{"compound": "BaCdGeS4", "space_group": "Fdd2, #43", "method": "r2SCAN+rVV10", "ΔE_f [eV per atom]": -1.21}
{"compound": "Pt2VO6", "space_group": "C2/m, #12", "method": "r2SCAN+U", "ΔE_f [eV per atom]": -1.29}